First-principles data

Task: estimate the optB86b-vdW result for a bilayer of GaSe-type GaInTe2 (Te-Ga-In-Te from the bottom) in AbbA BaaB stacking (stacking written from the bottom layer up, anion sites capitalized) (remark: not checked against measurements).
Answer: valence band maximum with respect to the top-surface vacuum level -5.253 eV and energy of the conduction band bottom with the top-side vacuum level set to zero -4.444 eV